Calculated properties

Calculations on the (001) surface of rock-salt ScN (Fm-3m) (13.5 Å film) with DFT-PBEsol (remark: doubtful: it includes the strain energy of another functional's geometry) yield a γ_surf of 1.38 J/m^2.

With DFT-PBE, we obtain for an Ag3Cd(0001) slab (P63/mmc) (7.1 Å film) (remark: doubtful: it includes the strain energy of another functional's geometry) a γ_surf of 0.61 J/m^2.

Calculations on a WMoN2(11-20) slab (P3m1) (4.4 Å film) with DFT-PBE yield a γ_surf of 1.29 J/m^2.

With DFT (LDA), we obtain for the (11-20) surface of WMo2C3 (P-6m2) (7.2 Å film) a γ_surf of 4.07 J/m^2.

With DFT-PBEsol, we obtain for a fcc lanthanum metal(110) slab (Fm-3m) (10.9 Å film) a γ_surf of 0.92 J/m^2.

With DFT-PBE, we obtain for a CdZn3S2Se2(11-20) slab (P3m1) (4.0 Å film) a γ_surf of 0.19 J/m^2.

Calculations on an Au2Cu2InSn(100) slab (I4mm) (6.0 Å film) with DFT-PBE (remark: doubtful: it includes the strain energy of another functional's geometry) yield a γ_surf of 0.77 J/m^2.

With PBEsol+D3, we obtain for a CdZn3O4(11-20) slab (P3m1) (6.7 Å film) (remark: doubtful: it includes the strain energy of another functional's geometry) a γ_surf of 1.25 J/m^2.